Simulation summary

PBEsol gives the (112) surface of Cr5Si3 [I4/mcm] (no spin) a specific surface energy of 2.78 J m⁻². r2SCAN predicts that a (103)-oriented tetragonal DyMn₂Si₂ surface [I4/mmm, #139] has a specific surface energy of 1.57 J m⁻². r2SCAN gives a (113̄)-oriented monoclinic DyPt₃Si₂ surface [C2/m, #12] a specific surface energy of 1.32 J m⁻². r²SCAN+rVV10 predicts that a (111̄)-oriented triclinic Te₁₇Se₁₂ surface [P1, #1] (remark: may be polar) has a specific surface energy of 0.22 J m⁻². r2SCAN gives a (102)-oriented tetragonal ZnGa₂SiAs₄ surface [I4̄2m, #121] a specific surface energy of 0.76 J m⁻². r2SCAN gives the (111) surface of TiNbRe2 [Fm-3m] a specific surface energy of 3.47 J m⁻². r2SCAN predicts that a (111)-oriented cubic Zr₃V₃C surface [Fd3̄m, #227] has a specific surface energy of 1.81 J m⁻². r2SCAN predicts that a (111)-oriented sodalite-type C4A3 surface (remark: may be polar) has a specific surface energy of 1.55 J m⁻². r2SCAN gives the (120) surface of Zr3GeSi [Cmmm] a specific surface energy of 2.01 J m⁻². r2SCAN gives a (201)-oriented beta-Ti₂Se surface a specific surface energy of 1.44 J m⁻². r2SCAN predicts that a (012)-oriented orthorhombic YNiCu surface [Pmma, #51] (no spin) has a specific surface energy of 1.31 J m⁻². r2SCAN gives the (10-13) surface of Ta2Co3Si [P63/mmc] a specific surface energy of 2.85 J m⁻². r2SCAN predicts that the (001) surface of Ti4BN2 [C2/m] has a specific surface energy of 2.24 J m⁻². r2SCAN gives a (401)-oriented orthorhombic Y₅Au₂Si₂ surface [Cmce, #64] a specific surface energy of 1.23 J m⁻². r²SCAN+rVV10 predicts that the (11-1) surface of Ti(NO3)4 [P21/c] has a specific surface energy of 0.14 J m⁻². r2SCAN predicts that a (213̄0)-oriented hexagonal Sc₆NiTe₂ surface [P6̄2m, #189] has a specific surface energy of 0.97 J m⁻². r2SCAN predicts that a (611)-oriented cubic Zr₄Sb₃ surface [I4̄3d, #220] has a specific surface energy of 1.18 J m⁻². r2SCAN gives a (101̄0)-oriented rhombohedral LiCuTa₂O₆ surface [R3, #146] a specific surface energy of 1.12 J m⁻². r²SCAN+rVV10 predicts that a (112)-oriented tetragonal ordered Mg₀.₅Cd₀.₅Te surface [P4̄m2, #115] has a specific surface energy of 0.42 J m⁻². r2SCAN predicts that a (110)-oriented cubic Hg₂₇PS₂₆ surface [F4̄3m, #216] has a specific surface energy of 0.25 J m⁻². r²SCAN+rVV10 gives a (011̄8)-oriented rhombohedral Ti₄C₃N surface [R3̄m, #166] a specific surface energy of 1.94 J m⁻². r²SCAN+rVV10 predicts that the (01-11) surface of K3Bi2I6Br3 [P-3m1] (remark: perhaps lowered by a distortion) has a specific surface energy of 0.13 J m⁻². r²SCAN+rVV10 gives a (001)-oriented tetragonal ordered Mg₀.₆Hg₀.₄Se surface [I4̄m2, #119] a specific surface energy of 0.27 J m⁻². r²SCAN+rVV10 gives a (310)-oriented cubic potassium metatantalate surface a specific surface energy of 1.34 J m⁻².